Simulation summary

At the rev-vdW-DF2 level, HfCp(NH)Cl2 adsorbed on Hf/N-terminated HfN(100) shows a net Bader charge of the adsorbate of -1.17 e, a ΔWF on adsorption, 1.03 nm² per adsorbate of 0.50 eV and a highest harmonic wavenumber of the adsorbate of 3437 1/cm. At the PBEsol on HSE06 geometries level, the (N_i–Sn_Hf) defect complex in monoclinic hafnium(IV) oxide (charge 0, spin 1/2, about C1 symmetry, nucleus: O with 1 Sn at 2.02 Å and 2 Hf at 2.02 to 2.13 Å, 2.76 Å from the atom with the most spin) shows a ¹⁷O A_iso of -9.19 MHz, an anisotropic ¹⁷O hyperfine coupling constant b (A∥ = a + 2b) of -4.30 MHz, a ¹⁷O quadrupolar coupling constant CQ of -2.44 MHz and a spin density integrated over the atom's Voronoi cell of 0.026 electrons.